Calculated properties

Task: estimate the rigid-ion Morse (force field) result for BaCa2ZnSi2O8 (space group P-3m1).
Answer: shear modulus (Hill average) 52.35 GPa, Young's modulus (Hill average) 134.7 GPa, elastic constant C11 167.2 GPa, elastic constant C12 71.97 GPa, elastic constant C13 54.64 GPa and elastic constant C33 261.7 GPa

Q: What does PET-OMat-S (machine-learned potential) give for CoRh₆Au (space group P4/mmm) (remark: not the ground state)?
A: The shear modulus (Hill average) is 95.79 GPa, the Young's modulus (Hill average) is 248.2 GPa, the highest zone-centre vibration of the computed cell is 218.3 cm⁻¹, the Poisson's ratio (Hill average) is 0.295, the longitudinal speed of sound in a polycrystal is 5.083 km/s and the transverse speed of sound in a polycrystal is 2.740 km/s.